Computed values

Sr2Sc2CAs2 in P-6m2, neutral Sc vacancy (6-fold site), supercell size: 28 atoms, reference: pure elements; DFT-PBEsol; formation energy 4.1 eV
AlBN2 in P3m1; PET-OMAD-S (machine-learned potential); cell volume per atom 8 Å³/atom
Ba2LaNbO6 in C2/m, (010) surface plane, thickness t = 12.3 Å; SevenNet-l3i5 (machine-learned potential); surface energy 0.9 J m⁻²
CsAuO in Cmcm, (100) surface, 8.7 Å film; MACE-MPA-0 (machine-learned potential); surface energy 0.2 J m⁻²
Na2MgPb in P63/mmc, neutral Na vacancy, 32-atom cell, from the pure elements; DFT-PBE; formation energy 0.6 eV
Zn2PBr in R3m, nanosheet, 1-layer-thick film; DFT-HSE06; computed VBM–CBM gap 1.3 eV
Ni2AuAlSb2 in R3m, (11-20) surface plane, thickness t = 8.3 Å; DFT (LDA) (remark: doubtful); density of states within about 0.2 eV of the Fermi energy 0.572 states/eV per atom
GaAlSb2 in R3m, (11-20) surface plane, thickness t = 6.6 Å; DFT-PBEsol (remark: doubtful: it includes the strain energy of another functional's geometry); surface energy 0.6 J m⁻²
Cd2GeSiO6 in R3; PBE+D3(BJ) (remark: doubtful); reciprocal of the direction-averaged inverse hole effective mass 2.432 m_e
Sn2S3Se in R-3m, Bi-on-Se substitution, substituted fraction x = 1/4; PBEsol+D3(BJ) (remark: doubtful: it includes the strain energy of another functional's geometry); substitution energy 1.3 eV
HfTi3N2 in Amm2, (010) surface, 3.5 Å film; DFT-PBEsol; surface energy 2.4 J m⁻²
Sn7ZnO8 in Cm; PBE+D3(BJ); average electron effective mass 0.28 m_e
In5P3Sb2 in Imm2; DFT-PBEsol (remark: without LO-TO splitting); highest phonon wavenumber at q = 0 (without LO–TO splitting) 322 cm-1
Zn4Te3Se in Amm2; PBE+D3; computed VBM–CBM gap 0.8 eV
K4HgP2 in R-3m, Ba substituting for K (9-fold site), under +0.8% of biaxial strain in the (0001) plane, 25% Ba; DFT-PBEsol; lattice parameter a 5.654 Å; unit-cell edge length c 27.74 Å; average distance from the impurity site to the 9 nearest atoms 3.634 Å; change in cell volume per atom 3.470 %
Si5C4Ge in Cm; DFT-r2SCAN; density of states within about 0.4 eV of the Fermi energy 0.093 states/eV per atom